{"compound": "Al2SiTe", "space_group": "I-42d", "method": "r²SCAN", "remark": "doubtful", "electron effective mass [m_e]": 0.34}
{"compound": "tetragonal Ti2GeO6", "space_group": "P42/mnm, No. 136", "system": "(001) surface, 4.4 Å slab", "method": "LDA+U", "remark": "doubtful: it includes the strain energy of another functional's geometry", "surface energy [J/m2]": 2.72}
{"compound": "IrSn2", "system": "(311) film, about 8 Å thick, with Pb for the outermost Sn", "method": "HSE", "density of states within about 0.2 eV of the Fermi level [states/eV per atom]": 0.496}
{"compound": "monoclinic CuGeSiP3", "space_group": "Cm, No. 8", "method": "r²SCAN", "shortest distance between two atoms [Å]": 2.212}